First-principles data

With HSE12, we obtain for a neutral vacancy on the Sr sublattice (V(Sr)) in strontium iron niobate (Sr2FeNbO6) (P2_1/c) (simulation box of 40 atoms) (remark: not the ground state; doubtful) a calculated largest energy gap near the Fermi level of 2.164 eV, a net magnetic moment of the simulation cell (spin only) of 18 μ_B and a maximum spin magnetic moment on a single atom of 4.071 μ_B. Experimentally, undoped Sr2FeNbO6 (cubic double perovskite, Fm-3m) has a band gap of 2.06 eV.
Calculations on the neutral S self-interstitial (S(i)) in CdZn2S3 (R3m) (simulation box of 24 atoms) with r2SCAN meta-GGA yield a calculated largest energy gap near the Fermi level of 1.641 eV and a calculated occupied-unoccupied gap of 1.641 eV.
With TASK, we obtain for a C-on-O substitution (C(O)) in cadmium indium oxide (CdIn2O4) (I4_1/amd) (sublattice concentration 1/16) a calculated largest energy gap near the Fermi level of 0.651 eV and a calculated occupied-unoccupied gap of 0.651 eV.
With HSE06 hybrid DFT, we obtain for a neutral vacancy on the Te sublattice (V(Te)) (site 1 of 3) in ordered Mg0.25Cd0.75Se0.25Te0.75 (Pmm2) (simulation box of 32 atoms) a calculated largest energy gap near the Fermi level of 1.744 eV and a calculated occupied-unoccupied gap of 1.744 eV.
Calculations on YAgHfS4 (Imma) with DFT-LDA yield a calculated largest energy gap near the Fermi level of 0.589 eV and a calculated occupied-unoccupied gap of 0.589 eV.
With HSE12s, we obtain for FrSrF3 (Pm-3m) a calculated largest energy gap near the Fermi level of 8.529 eV and a calculated occupied-unoccupied gap of 8.529 eV.
With r2SCAN meta-GGA, we obtain for a neutral vacancy on the Se sublattice (V(Se)) (site 1 of 6) in Cd5ZnSe6 (P3m1) (simulation box of 36 atoms) a calculated largest energy gap near the Fermi level of 1.305 eV and a calculated occupied-unoccupied gap of 1.305 eV.
With r2SCAN meta-GGA, we obtain for Ga substituting for In in NaMg2InSe4 (I-42m) (1 in 5) a calculated largest energy gap near the Fermi level of 2.624 eV and a calculated occupied-unoccupied gap of 2.624 eV.
With r2SCAN+D3(BJ), we obtain for a Te-on-Se substitution (Te(Se)) in ordered Hf0.25Zr0.75S1.5Se0.5 (P2/m) (doped with 12.5% tellurium) a calculated largest energy gap near the Fermi level of 0.612 eV and a calculated occupied-unoccupied gap of 0.612 eV.
With HISS, we obtain for a neutral vacancy on the O sublattice (V(O)) (5-fold site) in Ca2PtO4 (Cmmm) (simulation box of 28 atoms) a calculated largest energy gap near the Fermi level of 3.481 eV and a calculated occupied-unoccupied gap of 3.481 eV.
With HSE06 hybrid DFT, we obtain for a neutral vacancy on the Al sublattice (V(Al)) (next to 1 As and 3 Sb) in In3Al3As2Sb4 (Cm) (simulation box of 36 atoms) a calculated largest energy gap near the Fermi level of 0.251 eV and a calculated occupied-unoccupied gap of 0.000 eV.
Calculations on a P-on-O substitution (P(O)) (site 1 of 2) in Na5PuO6 (C2/m) (sublattice concentration 1/18) with HSE06 hybrid DFT (remark: doubtful) yield a calculated largest energy gap near the Fermi level of 1.712 eV.
With HSEsol, we obtain for pyrochlore calcium pyroniobate a calculated largest energy gap near the Fermi level of 3.076 eV and a calculated occupied-unoccupied gap of 3.076 eV. As measured, Ca2Nb2O7 (phase not stated) has a band gap of 4.3 eV (powder).
Calculations on a Si-on-C substitution (Si(C)) in RbC2O2 (P-1) (sublattice concentration 1/12) with HSE06 hybrid DFT yield a calculated largest energy gap near the Fermi level of 3.858 eV and a calculated occupied-unoccupied gap of 3.858 eV.
Calculations on Re substituting for Hf in HfSiO4 (I41/amd) (1 in 8) with DD-r2SCANH (remark: doubtful) yield a calculated largest energy gap near the Fermi level of 3.722 eV. Experiment gives undoped HfSiO4 (amorphous) a band gap of 6.0 eV.
Calculations on ScBr2I (C2/m) with HSE06+D3(BJ) yield a calculated largest energy gap near the Fermi level of 3.417 eV and a calculated occupied-unoccupied gap of 3.417 eV.
With vdW-DF-cx, we obtain for Rb2TiBr6 (Fm-3m) a calculated largest energy gap near the Fermi level of 1.445 eV and a calculated occupied-unoccupied gap of 1.445 eV.
With HSE06 hybrid DFT, we obtain for Si13C (Imm2) a calculated largest energy gap near the Fermi level of 0.466 eV and a calculated occupied-unoccupied gap of 0.466 eV.
With HISS, we obtain for a S-on-O substitution (S(O)) (3-fold site) in fergusonite lutetium orthoniobate (C2/c) (sublattice concentration 1/16) a calculated largest energy gap near the Fermi level of 4.478 eV and a calculated occupied-unoccupied gap of 4.478 eV.
Calculations on a two-dimensional structure of TiMo2S5Se with HSE06 hybrid DFT yield a calculated largest energy gap near the Fermi level of 1.014 eV.
Calculations on Ga2S2Te (I4_1md) with HSE06 hybrid DFT yield a calculated largest energy gap near the Fermi level of 3.045 eV and a calculated occupied-unoccupied gap of 3.045 eV.
Calculations on pyrochlore lanthanum stannate with vdW-DF-C09 yield a calculated largest energy gap near the Fermi level of 2.790 eV and a calculated occupied-unoccupied gap of 2.790 eV. As measured, La2Sn2O7 (Fd-3m) has a band gap of 4.3 eV (pyrochlore).
With r2SCAN+rVV10, we obtain for Cd5S2SeTe2 (Cm) a calculated largest energy gap near the Fermi level of 0.835 eV and a calculated occupied-unoccupied gap of 0.835 eV.
With HSE06 hybrid DFT, we obtain for KLaIn2Cl6 (R3) a calculated largest energy gap near the Fermi level of 4.666 eV and a calculated occupied-unoccupied gap of 4.666 eV.